Calculated properties

At the EAM (force field) level, TaW2Mo intermetallic [Imm2] shows a shear modulus (Hill average) of 121.5 GPa, a Young's modulus (Hill average) of 315.4 GPa, a Poisson's ratio (Hill average) of 0.298, a longitudinal speed of sound in a polycrystal of 5.069 km/s, a transverse speed of sound in a polycrystal of 2.721 km/s and an elastic Debye temperature of 356.8 K.
At the PET-OMat-S (machine-learned potential) level, ordered Sr2SnSb1.5P0.5 [Cm] shows a shear modulus (Hill average) of 12.11 GPa, a Young's modulus (Hill average) of 32.05 GPa, a highest zone-centre vibration of the computed cell of 217.2 cm⁻¹, an energy of mixing from Sr2SnSb2 and Sr2SnP2 in the Cmc21 structure of 23.86 meV/atom, a Poisson's ratio (Hill average) of 0.323 and a longitudinal speed of sound in a polycrystal of 3.106 km/s.
At the PET-OMAD-S (machine-learned potential) level, Y6P2SbAs3 [Cm] shows a shear modulus (Hill average) of 47.73 GPa, a Young's modulus (Hill average) of 119.5 GPa, a highest zone-centre vibration of the computed cell of 284.9 cm⁻¹, an energy of mixing from Y3PSb2 and Y3PAs2 in the P-3m1 structure of 10.42 meV/atom, a Poisson's ratio (Hill average) of 0.252 and a longitudinal speed of sound in a polycrystal of 5.136 km/s.
At the DFT (PBEsol) level, ordered K0.5Rb0.5CdF3 [Fm-3m] shows a shear modulus (Hill average) of 23.37 GPa, a Young's modulus (Hill average) of 62.40 GPa, a highest zone-centre vibration of the computed cell of 505.7 cm⁻¹, a Poisson's ratio (Hill average) of 0.335, a longitudinal speed of sound in a polycrystal of 4.583 km/s and a transverse speed of sound in a polycrystal of 2.282 km/s.
According to SevenNet-0 (machine-learned potential), Mn4CoCu3Zn8 intermetallic [Fmmm] (remark: doubtful: it relaxed to a cell whose proportions differ from the given one's by over 8%) has a shear modulus (Hill average) of 20.27 GPa, a Young's modulus (Hill average) of 56.51 GPa, a highest zone-centre vibration of the computed cell of 202.3 cm⁻¹, a Poisson's ratio (Hill average) of 0.394, a longitudinal speed of sound in a polycrystal of 3.857 km/s and a transverse speed of sound in a polycrystal of 1.614 km/s.
At the PET-OMat-S (machine-learned potential) level, Ta5VRhNi [Pmm2] shows a shear modulus (Hill average) of 86.34 GPa, a Young's modulus (Hill average) of 226.7 GPa, a highest zone-centre vibration of the computed cell of 290.4 cm⁻¹, an energy of mixing from V6RhNi and Ta6RhNi in the Pm-3 structure of 23.08 meV/atom, a Poisson's ratio (Hill average) of 0.313 and a longitudinal speed of sound in a polycrystal of 4.716 km/s.
At the PET-OMAD-S (machine-learned potential) level, In8N4P2SbAs [Cm] shows a shear modulus (Hill average) of 23.64 GPa, a Young's modulus (Hill average) of 64.23 GPa, a highest zone-centre vibration of the computed cell of 505.2 cm⁻¹, an energy of mixing from In4N2PAs and In4N2PSb in the R3m structure of 3.575 meV/atom, a Poisson's ratio (Hill average) of 0.358 and a longitudinal speed of sound in a polycrystal of 4.210 km/s.
At the DFT (r2SCAN) level, KMgSbCl6 [P312] shows a shear modulus (Hill average) of 6.88 GPa, a Young's modulus (Hill average) of 18.21 GPa, an elastic constant C11 of 36.66 GPa, an elastic constant C12 of 21.86 GPa, an elastic constant C13 of 11.73 GPa and an elastic constant C33 of 15.02 GPa.
At the SevenNet-0+D3(BJ) (machine-learned potential) level, Ba4Sn3GeO12 [P1] shows a shear modulus (Hill average) of 25.32 GPa, a Young's modulus (Hill average) of 64.70 GPa, a highest zone-centre vibration of the computed cell of 738.2 cm⁻¹, a Poisson's ratio (Hill average) of 0.278, a longitudinal speed of sound in a polycrystal of 3.962 km/s and a transverse speed of sound in a polycrystal of 2.198 km/s.
At the PET-OMAD-S+D3(BJ) (machine-learned potential) level, BeCd4S5 [I-4] shows a shear modulus (Hill average) of 22.15 GPa, a Young's modulus (Hill average) of 60.13 GPa, an elastic constant C11 of 93.15 GPa, an elastic constant C12 of 54.28 GPa, an elastic constant C13 of 61.99 GPa and an elastic constant C33 of 90.26 GPa.
According to MEAM (force field), Cr3FeCo8 intermetallic [Cm] has a shear modulus (Hill average) of 59.11 GPa, a Young's modulus (Hill average) of 161.5 GPa, a highest zone-centre vibration of the computed cell of 300.8 cm⁻¹, an energy of mixing from CrCo2 and FeCo2 in the Cmcm structure of 0.072 meV/atom, a Poisson's ratio (Hill average) of 0.367 and a longitudinal speed of sound in a polycrystal of 5.769 km/s.
At the DFT (PBEsol) level, VNi6Si [P4/mmm] shows a shear modulus (Hill average) of 112.9 GPa, a Young's modulus (Hill average) of 293.0 GPa, an elastic constant C11 of 345.9 GPa, an elastic constant C12 of 185.9 GPa, an elastic constant C13 of 191.8 GPa and an elastic constant C33 of 336.9 GPa.
At the DFT (r2SCAN) level, BaHCl [P4/nmm] shows a shear modulus (Hill average) of 19.21 GPa, a Young's modulus (Hill average) of 48.89 GPa, an elastic constant C11 of 66.19 GPa, an elastic constant C12 of 20.91 GPa, an elastic constant C13 of 25.92 GPa and an elastic constant C33 of 47.50 GPa.
At the PET-OMat-S (machine-learned potential) level, Mg2Pd3Sn2 intermetallic [R3m] shows a shear modulus (Hill average) of 35.02 GPa, a Young's modulus (Hill average) of 92.86 GPa, an elastic constant C11 of 143.0 GPa, an elastic constant C12 of 75.24 GPa, an elastic constant C13 of 54.49 GPa and an elastic constant C33 of 146.6 GPa.
According to PET-OMat-S (machine-learned potential), SrLaNSe [Pca21] has a shear modulus (Hill average) of 21.77 GPa, a Young's modulus (Hill average) of 55.03 GPa, a highest zone-centre vibration of the computed cell of 505.9 cm⁻¹, a Poisson's ratio (Hill average) of 0.264, a longitudinal speed of sound in a polycrystal of 3.741 km/s and a transverse speed of sound in a polycrystal of 2.119 km/s.
According to PET-MAD-S 1.6 (machine-learned potential), Ba2Ag6In intermetallic [P-3m1] has a shear modulus (Hill average) of 11.68 GPa, a Young's modulus (Hill average) of 32.31 GPa, an elastic constant C11 of 55.48 GPa, an elastic constant C12 of 35.87 GPa, an elastic constant C13 of 43.43 GPa and an elastic constant C33 of 66.04 GPa.